GGA-PBE run on Ga5P2As3 (R3m), Bi substituting for As (site 2 of 3), 1 in 12 (remark: doubtful: it includes the strain energy of another functional's geometry) finished: energy of substitution = 1.27 eV
GGA-PBEsol run on rock-salt TiN (Fm-3m), (001) surface, 10.6 Å film finished: density of states within about 0.2 eV of the Fermi energy = 0.429 states/eV per atom
GGA-PBE run on orthorhombic ordered NiGe0.5Si0.5(010) slab (Pmc2_1), 5.7 Å slab finished: WF = 4.41 eV
GGA-PBEsol run on orthorhombic ordered In0.25Al0.75Sb (Amm2), neutral Sb_{Al} (site 2 of 2), relative to the pure elements, supercell of 32 atoms finished: formation energy = 1.53 eV
GGA-PBE run on triclinic GeSi6 (P1) finished: computed largest E_g near the Fermi energy = 0.570 eV, computed occupied-unoccupied gap = 0.570 eV
GGA-PBEsol run on rhombohedral InAlPAs(11-20) slab (R3m), 10.2 Å slab finished: computed minimum direct band gap = 1.189 eV
r²SCAN run on rhombohedral TaNb2N3 (R32) finished: cell volume per atom = 10.8 Å³ per atom
PET-OMat-S (machine-learned potential) run on tetragonal MoNi(101) slab (P4/nmm), 10.9 Å slab finished: surface energy σ = 2.57 J/m²